- bare Ru(0001) vs. methylated amorphous SiO₂ standing in for SiOCH, σ(Si-CH₃) = 2.8 nm⁻², σ(OH) = 1.4 nm⁻², initial uptake of tricarbonyl(2,3-dimethylbutadiene)ruthenium after the inhibitor (dimethylamino)trimethylsilane (100 Pa; a full layer wherever it stays), precursor pressure at the surface 10 Pa: transition-state theory on r²SCAN+rVV10 (no better than guessing on published processes) (remark: this method missed its lab check on sticking probabilities; first steps on ideal surfaces, not a film's selectivity; one patch of a glass that a learned potential made; the slab may have a lower form; this approach missed its lab check on selectivity; uptake on Ru(0001) is rough; uptake on SiOCH is rough) log10 of the uptake rate on Ru(0001) over that on SiOCH (150 °C) 8.5